Calculated properties

## aluminum monophosphide (Imm2, no. 44), Ge atom occupying a P lattice site (Ge_P), under +0.8% of biaxial strain in the (110) plane, 1 in 16
PET-OMat-S (machine-learned potential) results
substitution energy E_sub: 2.22 eV

## cadmium(II) telluride, thin (10-10)-oriented layer, about 12 Å thick
PBE results
ionisation energy: 5.24 eV